First-principles data

HSE06 ΔSCF on r2SCAN+rVV10 geometries gives a surface Ge atom (bonded to 3 Ge, and to C and Al of the adsorbate; 0.4 Å below the adsorbate-free surface's top heavy atom) beside intact adsorbed AlMe3 on bare Ge(100), with buckled dimers (p(2×2)) (coverage 0.78 per nm²) (remark: its lab check passed, but had no case like this; a 3p hole stands in for the 3d one; at best metastable, as a reacted form is lower) a binding energy Eb of the germanium 3d5/2 level with respect to the vacuum level of the surface without adsorbates (calibrated to one measured line) of 34.34 eV and a germanium 3d5/2 core-electron binding energy shift (ΔCEBE) from the same level in the substrate of 0.51 eV.